| compound | symmetry | method | calculated DD-RSH-CAM Eg(min. direct) − Eg(fundamental) [eV] |
|---|---|---|---|
| BiSbS₃ | Pnma | DD-RSH-CAM with spin-orbit coupling | 0.00 |
| InCl₃ | Cmcm | DD-RSH-CAM with spin-orbit coupling | 0.03 |
| CuCdGaS₃ | I-42d | DD-RSH-CAM with spin-orbit coupling | 0.00 |
| Ag2HgGeSe2S2 | C2 | DD-RSH-CAM with spin-orbit coupling | 0.00 |
| ZnBeTe₂ | P-4m2 | DD-RSH-CAM with spin-orbit coupling | 0.13 |
| Bi₃SbS₆ | P2₁/m | DD-RSH-CAM with spin-orbit coupling | 0.09 |
| alpha-Ga₄GeO₈ | - | DD-RSH-CAM with spin-orbit coupling | 0.02 |
| Ti(CO₃)₂ | Pa-3 | DD-RSH-CAM | 0.00 |
| Y₃ScO₆ | Ia-3 | DD-RSH-CAM with spin-orbit coupling | 0.00 |
| Ag3CuS2 | I41/a | DD-RSH-CAM with spin-orbit coupling | 0.00 |
| YAgTe2 | P-421m | DD-RSH-CAM with spin-orbit coupling | 0.03 |
| cubic PbHfO₃ | - | DD-RSH-CAM with spin-orbit coupling | 0.00 |
| Rb₂InGe₄As₇ | Cm | DD-RSH-CAM with spin-orbit coupling | 0.05 |
| KSb₂Se₄ | P-1 | DD-RSH-CAM with spin-orbit coupling | 0.39 |
| PbCd₆O₈ | Fm-3m | DD-RSH-CAM with spin-orbit coupling | 0.00 |
| Cd2GeSiP4 | I-4 | DD-RSH-CAM with spin-orbit coupling | 0.00 |